DFT results

DD-r²SCAN predicts that the point defect Va(Hf) in ordered Hf₀.₅Zr₀.₅O₂ [No. 7] (spin magnetic moments of 0 and 1 μB in charge states 0 and -1, respectively) (remark: the same atoms are lower as another defect; a lower electronic state was found; one vibration describes it poorly; such values missed their lab check) has a S (q = 0, from the q = -1 geometry) of 29, an effective vibrational energy ħΩ of the charge 0 state along the 0/-1 configuration coordinate of 86 meV, a S (q = -1, from the q = 0 geometry) of 120 and an effective vibrational energy ħΩ of the charge -1 state along the 0/-1 configuration coordinate of 33 meV.